Computed values

Q: What does PBEsol on r2SCAN geometries give for Ge substituted at the Ta position in non-crystalline Cu50Ta50 (unweighted average over sites) (remark: the same calculation in r2SCAN missed its lab check; a learned potential made the glass; only 1 site gave a value; sites were chosen for an easy hop of the host's atom)?
A: The E_a(vacancy hop) − E_a(Ta self-hop), from barrier difference minus vacancy binding is -0.12 eV.

Q: What does r2SCAN give for Pt substituted at the Ta position in non-crystalline TaC (unweighted average over sites) (remark: not checked against measurements; a learned potential made the glass; other atoms move most in some hops; some hops don't start from their lowest state; only 2 sites gave a value; sites were chosen for an easy hop of the host's atom)?
A: The E_a(vacancy hop) − E_a(Ta self-hop), from barrier difference minus vacancy binding is -1.11 eV.

Task: estimate the PBEsol on r2SCAN geometries result for P on Ta's site in amorphous TaB2 (mean over sites) (remark: not checked against measurements; a learned potential made the glass; some hops differ from the host atom's; only 2 sites gave a value; sites were chosen for an easy hop of the host's atom).
Answer: E_a(vacancy hop) − E_a(Ta self-hop), from barrier difference minus vacancy binding -2.07 eV

Task: estimate the RPBE on r2SCAN geometries result for Ir substituted at the Ta position in non-crystalline Ta50N32O18 (unweighted average over sites) (remark: not checked against measurements; a learned potential made the glass; only 1 site gave a value; sites were chosen for an easy hop of the host's atom).
Answer: E_a(vacancy hop) − E_a(Ta self-hop), from barrier difference minus vacancy binding 0.02 eV